Calculated properties

r²SCAN gives rhombohedral Ca2MgAl3 (R-3m, No. 166) an Al 3p PDOS per atom integrated over occupied states of 2.9 and an occupied Al 3p band center relative to the Fermi level of -2.41 eV.

r2SCAN+rVV10 predicts that tetragonal BaSc2Bi2 (I4/mmm, No. 139) has an interband imaginary permittivity ε″ at 3 eV of 9.4 and an interband imaginary permittivity ε″ at 5 eV of 9.2.

r²SCAN gives tetragonal MgPdAs (P4/nmm, No. 129) a mean imaginary part of the interband dielectric function from 800 to 2500 nm of 19.

r²SCAN gives Sr2Pd4ZnGa3 (P-4m2) an interband imaginary permittivity ε″ at 0.5 eV of 90, an interband imaginary permittivity ε″ at 0.75 eV of 47, an interband imaginary permittivity ε″ at 1 eV of 36, an interband imaginary permittivity ε″ at 1.25 eV of 22, an interband imaginary permittivity ε″ at 1.5 eV of 19 and an interband imaginary permittivity ε″ at 2 eV of 10.

r2SCAN+U gives monoclinic AmMoO4 (C2/c, No. 15) a V/N of 13 A^3/atom.

r2SCAN+U gives NaVO(PO4) (Pnma) a Néel temperature T_N of 7.0 K, a mean-field ordering temperature of 12 K, a Curie–Weiss temperature of -3.2 K, a magnon bandwidth of 8.7 meV, a maximum spin-wave velocity of 1.7 km s⁻¹ and a slowest spin-wave velocity v_sw of 1.4 km s⁻¹.

r²SCAN predicts that monoclinic La7Mg3Rh2 (Cm, No. 8) has a plasma energy of 1.09 eV, an RMS Fermi velocity of 1.26 ×10⁵ m/s, a resistivity–mean free path product (ρλ) of 57.0 ×10⁻¹⁶ Ω m², a minimum plasma energy ħω_p of 1.07 eV, a largest principal value of ω_p of 1.11 eV and a ρ_0λ along the best axis of 55.0 ×10⁻¹⁶ Ω m².

r²SCAN gives tetragonal Cu6TiVSe8 (P-4m2, No. 115) (remark: metallic, and in good metals electrons carry most of the heat) a Pugh's ductility index (B/G) of 1.75, a speed of longitudinal sound waves of 3.48 km s⁻¹, a transverse speed of sound of 1.98 km s⁻¹, an average speed of sound of 2.20 km s⁻¹, a Θ_D of 233 K and a minimum lattice thermal conductivity of 0.52 W/mK.

r²SCAN gives cubic ScMoMn4 (F-43m, No. 216) a bulk modulus B_0 of 88 GPa.

r²SCAN predicts that orthorhombic Cu5ZnGe (Cmmm, No. 65) has a DOS at the Fermi level of 0.27 per eV per atom.

r2SCAN+rVV10 predicts that rhombohedral PbEu2I6 (R-3m, No. 166) has a Eu atomic magnetic moment μ(Eu) of 6.93 Bohr magnetons.

r²SCAN gives CaAgSn2 (Cmcm) a plasma energy of 4.61 eV, an RMS Fermi velocity of 7.64 ×10⁵ m/s, a resistivity–mean free path product (ρλ) of 19.0 ×10⁻¹⁶ Ω m², a minimum plasma energy ħω_p of 3.81 eV, a largest principal value of ω_p of 5.11 eV and a ρ_0λ along the best axis of 16.5 ×10⁻¹⁶ Ω m².